| compound | symmetry | functional | result |
|---|---|---|---|
| silver tetrachloroaluminate | I4̄ | SG4 | elastic constant C33 6.75 GPa; elastic constant C44 3.18 GPa; Poisson's ratio νH in the Hill approximation 0.210; longitudinal sound velocity vl (polycrystalline) 1.565 km s⁻¹; polycrystalline shear wave velocity 0.948 km s⁻¹; Debye characteristic temperature from elastic data 99.16 K |
| MgRh₂AgB | P4/mmm | PBEsol | elastic constant C33 300.9 GPa; elastic constant C44 28.97 GPa; Drude plasma energy ħω_p averaged over directions 2.180 eV; in-plane Drude plasma frequency 2.198 eV; intraband plasma frequency ωp (E ∥ c) 2.144 eV; ρ0λ averaged over transport directions 51.69 10⁻¹⁶ Ω m² |
| YTi2N3 | I4/mmm | HSE06 | elastic constant C33 409.9 GPa; elastic constant C44 162.3 GPa; Poisson's ratio νH in the Hill approximation 0.211; longitudinal sound velocity vl (polycrystalline) 8.831 km s⁻¹; polycrystalline shear wave velocity 5.345 km s⁻¹; Debye characteristic temperature from elastic data 788.5 K |
| KLi₄NBr₂ | R3̄m | PBE0-1/3 | elastic constant C33 67.94 GPa; elastic constant C44 22.53 GPa; Poisson's ratio νH in the Hill approximation 0.267; longitudinal sound velocity vl (polycrystalline) 4.431 km s⁻¹; polycrystalline shear wave velocity 2.499 km s⁻¹; Debye characteristic temperature from elastic data 315.4 K |